DFT results

HSE06 gives a (110)-oriented surface of Al5 Ni1 in #123 (9.9-Å-thick slab) (remark: doubtful: it includes the strain energy of another functional's geometry) a specific surface energy of 1.2 J m-2.
r2SCAN+SOC predicts that a (100)-oriented surface of Pd2 Ta1 in #71 (5.7-Å-thick slab) has a vacuum work function of 4.4 eV.